## an O vacancy with added S near the interface of amorphous Al2O3 on β-Ga2O3(-201), 1.1 Å into the amorphous Al2O3 from interface 1
r2SCAN results
remark: one site in one model; a metastable level in HSE06; the glass itself may hold the carrier; the same calculation in HSE06 missed its lab check
charge transition level (CTL) +1/0 with the β-Ga2O3 VBM set to zero: 0.91 eV